DFT results

an O vacancy with added N near the interface of amorphous SiO2 on amorphous InGaZnO4 (model 2), 0.5 Å into the amorphous SiO2 from interface 2
functional: HSE06
remark: one site in one model
total spin magnetization in charge state 0: 1 μB
N–Si bond length, the shortest bond of the N atom, in charge state 0: 1.728 Å
IAO charge of the N atom, charge state 0: -1.07 e
highest Hirshfeld atomic spin density, on N, q = 0: 0.76 μB